Simulation summary

Calculations on a tungsten dopant on a zirconium site (site 3 of 3) in HfZr5P6 (hafnium zirconium phosphide) (C2/m, #12) (1-in-15 replacement) with PET-OMat-S (machine-learned potential) yield a substitution energy of 3.47 eV.